First-principles data

the gas-phase dissociative ionization e⁻ + GeF(OH)2 → Ge(OH)2⁺ + F + 2 e⁻; ωB97M-V//ωB97X-D3(BJ) (remark: not checked against measurements); thermochemical threshold energy at 0 K 12.76 eV
appearance of Cl⁺ from gaseous CoCl(CO)2 under electron impact (co-products: Co(CO)2 + 2 e⁻); ωB97M-V//ωB97X-D3(BJ) (remark: not checked against measurements; unsure, as CCSD(T) disagrees; the double hybrid and the other functionals disagree); thermochemical threshold energy at 0 K 16.94 eV
gas-phase dissociative electron attachment e⁻ + SiMe2(SiH3) → SiMe(SiH3)⁻ + CH3; CCSD(T)//ωB97X-D3(BJ) (remark: not checked against measurements); thermochemical threshold energy at 0 K 1.51 eV
gas-phase dissociative electron attachment e⁻ + Si(OMe)3(OPh) → Si(OMe)3 + OPh⁻; r²SCAN-D4//ωB97X-D3(BJ) (remark: not checked against measurements); thermochemical threshold energy at 0 K 2.10 eV
gas-phase ion-pair formation e⁻ + FeCpCl(CO) → FeCl(CO)⁺ + Cp⁻ + e⁻; ωB97M-V//ωB97X-D3(BJ) (remark: not checked against measurements; a ground state's spin is unsure); thermochemical threshold energy at 0 K 8.81 eV
CHBr⁻ formation by electron attachment to gas-phase CHBrI with loss of a neutral iodine atom; PBE0-D3(BJ)//ωB97X-D3(BJ) (remark: not checked against measurements); thermochemical threshold energy at 0 K 1.10 eV
reaction ZnCl2(OH2)(g) + e⁻ → ZnCl(OH2)(g) + Cl⁻(g); CCSD(T)//ωB97X-D3(BJ) (remark: not checked against measurements); thermochemical threshold energy at 0 K 1.12 eV
dissociative electron attachment to gas-phase Sn(OH)2 producing Sn(OH)⁻ and OH; CCSD(T)//ωB97X-D3(BJ) (remark: not checked against measurements); thermochemical threshold energy at 0 K 3.28 eV
the gas-phase dissociative ionization e⁻ + CuCp(N2) → CuCp⁺ + N2 + 2 e⁻; B2GP-PLYP-D3(BJ)//ωB97X-D3(BJ) (remark: not checked against measurements); thermochemical threshold energy at 0 K 8.81 eV
the gas-phase dissociative electron attachment e⁻ + CuCp(NH3) → Cu(NH3)⁻ + Cp; B2GP-PLYP-D3(BJ)//ωB97X-D3(BJ) (remark: not checked against measurements); thermochemical threshold energy at 0 K 3.05 eV
the gas-phase dissociative electron attachment e⁻ + AlH3(PMe3) → AlH3⁻ + PMe3; ωB97M-V//ωB97X-D3(BJ) (remark: not checked against measurements); thermochemical threshold energy at 0 K 0.81 eV
the gas-phase dissociative electron attachment e⁻ + ZnCl2(SMe2) → ZnCl(SMe2)⁻ (as loosely held pieces) + Cl; PBE0-D3(BJ)//ωB97X-D3(BJ) (remark: not checked against measurements); thermochemical threshold energy at 0 K 2.73 eV